First-principles data

Within GGA-PBE, monoclinic Ge1 N2 O1 Si1 (Cc, No. 9) is found to have an average nearest-neighbor distance around Ge (CN = 4) of 1.829 angstrom. monoclinic Ge2 Hf1 N8 Si3 (Cm, No. 8) was studied in GGA-PBEsol, where its average nearest-neighbor distance around Ge (CN = 4) equals 1.942 angstrom and its average nearest-neighbor distance around Hf (CN = 4) equals 2.085 angstrom. hexagonal Ge1 O4 Si1 (P63, No. 173) was studied in GGA-PBE (remark: doubtful), where its average nearest-neighbor distance around Ge (CN = 4) equals 1.761 angstrom. Within r²SCAN, monoclinic Ge1 O16 Si6 Sn1 (C2, No. 5) is found to have an average nearest-neighbor distance around Ge (CN = 4) of 1.739 angstrom and an average nearest-neighbor distance around Sn (CN = 4) of 1.929 angstrom.